Calculated properties

Task: estimate the r2SCAN+rVV10 with HSE06 band edges result for La2SiO5(10-1) (P21/c) with a RbBr(100) (Fm-3m) overlayer.
Answer: valence-band edge of RbBr above that of La2SiO5 -0.12 eV and conduction-band edge of RbBr above that of La2SiO5 -1.00 eV

Task: estimate the r2SCAN+rVV10 result for the YP(100) (Fm-3m)/HoAs(100) (Fm-3m) interface.
Answer: work of separation per unit area 1.92 J/m2, shortest interatomic distance across the interface 2.82 angstrom and work function of YP minus that of HoAs 0.06 eV

Q: What does r2SCAN+rVV10 give for Al(001) on Sr-ended SrHfO3(101) (orthorhombic perovskite structure) (remark: this method failed its lab check)?
A: The interface separation energy is 1.07 J/m2, the min(W_sep, 2γ_metal) is 1.07 J/m2 and the contact angle is 96 °.

Task: estimate the r2SCAN+rVV10 result for the P(010) (Cmce)/CdZnTe2(100) (P-4m2) [zincblende (110)] interface.
Answer: work of separation per unit area 0.26 J/m2, shortest interatomic distance across the interface 3.25 angstrom and potential step due to the interface dipole -0.09 eV

Task: estimate the r2SCAN+rVV10 result for P-4m2 InGaSb2(100) [zincblende (110)] on I-42d CuAlSe2(110).
Answer: work of separation per unit area 0.46 J/m2, shortest interatomic distance across the interface 2.55 angstrom and potential step due to the interface dipole -0.40 eV

Task: estimate the r2SCAN meta-GGA result for crystalline Zr3TiN4 deposited on a-ZrO2, with 4.5 O/nm² at the interface (remark: a learned potential made the glass).
Answer: electrode work function (WF) after interface cleavage 5.425 eV

Q: What does r2SCAN+rVV10 with HSE06 band edges give for a vertical In2Se3-oct/InSe heterostructure of monolayers (remark: this method failed a lab check: barrier for holes)?
A: The valence-band edge of InSe above that of In2Se3-oct is 0.330 eV.

Q: What does r2SCAN+rVV10 give for the NiSi2(111) (Fm-3m)/Si3N4(0001) (P63/m) interface (remark: this method failed a lab check: work of separation)?
A: The work of separation per unit area is 3.01 J/m2.

Q: What does HSE06 + SOC give for Al0.6875Ga0.3125As0.5Sb0.5/In0.5625Al0.4375As on InP(001)?
A: The conduction-band edge of In0.5625Al0.4375As above that of Al0.6875Ga0.3125As0.5Sb0.5 is -0.610 eV, the valence-band edge of Al0.6875Ga0.3125As0.5Sb0.5 above that of In0.5625Al0.4375As is 0.341 eV, the calculated energy gap of Al0.6875Ga0.3125As0.5Sb0.5 is 1.562 eV and the calculated energy gap of In0.5625Al0.4375As is 1.293 eV.

Task: estimate the r2SCAN+rVV10 result for the Bi(0001)/RuB2(110) interface.
Answer: interface separation energy 1.09 J/m2, contact angle 0 ° and equilibrium interfacial distance d_0 2.33 angstrom

Q: What does r2SCAN meta-GGA give for B_Ge or B_Si at the interface between Si and the Si0.75Ge0.25(001) substrate (sheet concentration of 1.66×10¹⁴ atoms/cm²) (remark: the alloy is an ordered stand-in)?
A: The substitutional impurity energy in the first atomic plane of silicon, referenced to the principal interfacial site is 0.04 eV, the energy at the substitutional site in the second Si atomic layer relative to the main interface site is 0.04 eV and the ΔE vs. main interface site (Si site, Si interior) is 0.09 eV.

Task: estimate the r2SCAN with HSE06 band edges result for a film of NbNi3 on AlGaN2(0001) (remark: this method failed its lab check).
Answer: Φ_Bn 1.82 eV and Φ_Bp 2.37 eV

Task: estimate the r2SCAN+rVV10 with HSE06 band edges result for ThOS(001) (P4/nmm) with a Th3N4(0001) (R-3m) overlayer.
Answer: valence-band edge of Th3N4 above that of ThOS 1.39 eV and conduction-band edge of Th3N4 above that of ThOS 1.78 eV

Q: What does r2SCAN+rVV10 with HSE06 band edges give for I4/mmm Ba2ZnN2(001) on Fm-3m PbS(100)?
A: The valence-band edge of Ba2ZnN2 above that of PbS is -0.65 eV.

Task: estimate the r2SCAN+rVV10 result for the Ga2AsP(001) (P-4m2) [zincblende (100)]/BaWO4(001) (I41/a) interface.
Answer: work of separation per unit area 0.85 J/m2, shortest interatomic distance across the interface 2.09 angstrom and potential step due to the interface dipole 1.61 eV

Task: estimate the r2SCAN+rVV10 result for P4mm BaTiO3(110) on P42/mnm SnO2(100).
Answer: work of separation per unit area 1.50 J/m2, shortest interatomic distance across the interface 2.01 angstrom and potential step due to the interface dipole -1.80 eV

Q: What does r2SCAN+rVV10 give for the Ti2AlN(10-10) (P63/mmc)/GaN(10-10) (P63mc) interface?
A: The shortest interatomic distance across the interface is 1.89 angstrom and the potential step due to the interface dipole is -0.33 eV.

Q: What does r2SCAN meta-GGA give for a film of PdSi on Ge(110)?
A: The interfacial energy is 0.56 J/m2.

Task: estimate the r2SCAN with HSE06 band edges result for a film of PdGa5 on ZnSe(001) (remark: this method failed its lab check).
Answer: Φ_Bn 0.87 eV and Φ_Bp 1.43 eV

Q: What does r2SCAN+rVV10 give for the Cr3C2(001) (Pnma)/Ti2AlC(0001) (P63/mmc) interface?
A: The work of separation per unit area is 4.93 J/m2, the shortest interatomic distance across the interface is 2.17 angstrom and the work function of Cr3C2 minus that of Ti2AlC is 0.02 eV.

Q: What does r2SCAN with HSE06 band edges give for a film of Hf on diamond(110) (remark: this method failed its lab check)?
A: The Φ_Bn is 4.19 eV and the Φ_Bp is 1.11 eV.

Q: What does r2SCAN meta-GGA give for largely disordered NiSc on amorphous ZrO2 with 4.5 O/nm² between them (remark: a learned potential made the glass; this method failed its lab check)?
A: The effective work function is 3.473 eV.

Task: estimate the r2SCAN+rVV10 result for the Cs2O(0001) (R-3m)/Rb2PbCl6(111) (Fm-3m) interface.
Answer: work of separation per unit area 0.74 J/m2, shortest interatomic distance across the interface 3.38 angstrom and potential step due to the interface dipole -4.25 eV

Q: What does r2SCAN meta-GGA give for crystalline Mo3AlN4 on amorphous HfSiO4 with 4.5 O/nm² between them (remark: a learned potential made the glass)?
A: The electrode work function (WF) after interface cleavage is 5.415 eV.

Q: What does r2SCAN+rVV10 with HSE06 band edges give for P41212 SiO2(001) on P63mc GaN(10-10)?
A: The valence-band edge of SiO2 above that of GaN is -2.44 eV and the conduction-band edge of SiO2 above that of GaN is 1.92 eV.
As measured, the interface of GaN with SiO2 has a valence band offset of 3.2 eV (GaN's edge is the higher, jet vapour deposited SiO2, F-N plot) and a conduction band offset of 3.6 eV (SiO2's edge is the higher, MBE film, in situ XPS/UPS).

Task: estimate the HSE06 with r2SCAN's spin-orbit shift result for a vertical PtSe2/MoTe2 heterostructure of monolayers.
Answer: calculated energy gap of MoTe2 1.367 eV and calculated energy gap of PtSe2 1.741 eV

Task: estimate the r2SCAN meta-GGA result for Sn3W deposited on a-Al2O3 (remark: a learned potential made the glass).
Answer: electrode work function (WF) after interface cleavage 4.261 eV and W_sep (unrelaxed) 0.370 J/m2

Q: What does r2SCAN+rVV10 with HSE06 band edges give for Ta3N5(110) (Cmcm) covered by NbIr(101) (P4/mmm) (remark: this method failed a lab check: a barrier's change between two metals on one substrate)?
A: The Φ_Bn is 0.21 eV and the Φ_Bp is 2.02 eV.

Task: estimate the r2SCAN+rVV10 result for BiTeBr on WSeS.
Answer: E_b 12.74 meV/Å², interlayer distance d 3.389 angstrom and interface dipole barrier 0.006 eV

Task: estimate the r2SCAN+rVV10 result for the ScNi2(111) (Fd-3m)/TaB2(10-11) (P6/mmm) interface.
Answer: work of separation per unit area 4.17 J/m2, shortest interatomic distance across the interface 2.04 angstrom and work function of ScNi2 minus that of TaB2 0.32 eV

Q: What does r2SCAN meta-GGA give for crystalline HfNbN2 deposited on a-ZrO2, with 7 O/nm² at the interface (remark: a learned potential made the glass)?
A: The electrode work function (WF) after interface cleavage is 5.812 eV.

Q: What does r2SCAN+rVV10 give for the InGa3N4(010) (Cm) [wurtzite (11-20)]/Ag2SeO4(001) (Fddd) interface?
A: The work of separation per unit area is 1.26 J/m2, the shortest interatomic distance across the interface is 1.94 angstrom and the potential step due to the interface dipole is -0.29 eV.